r2SCAN on HSE06 geometries gives the V_O–V_O center in α-quartz silicon dioxide (charge -1, spin 1/2, about C2 symmetry, nucleus: O with 2 Si at 1.60 to 1.68 Å, 3.83 Å from the atom with the most spin, mean of 2 alike) an e²qQ/h for ¹⁷O of -4.67 MHz and an integrated spin magnetization in the atom's Voronoi volume of 0.051 electrons.
PBEsol on HSE06 geometries predicts that the point defect Al_Hf in ferroelectric orthorhombic hafnia (charge +1, spin 1, about C1 symmetry, nucleus: O with 1 Al at 1.94 Å and 3 Hf at 2.14 to 2.39 Å, 2.68 Å from the atom with the most spin) (remark: a lower, rearranged state exists; the electron may be partly the host's own; the sign means little, as η is near 1) has an e²qQ/h for ¹⁷O of -1.02 MHz.